B7P4Sb3 (space group R3m, No. 160) | MACE-MPA-0 (machine-learned potential) | frequency of the lowest Γ-point optical mode (negative values denote imaginary frequencies) 49.30 cm-1
ordered Al0.5In0.5P0.5Sb0.5 (space group Pm, No. 6) | r2SCAN | ρ_calc 4.501 g/cc | average nearest-neighbor distance 2.506 Å | lattice parameter along the a axis 6.961 Å | length of lattice vector b 4.232 Å | c-axis length 7.378 Å | β (conventional cell) 90.86 °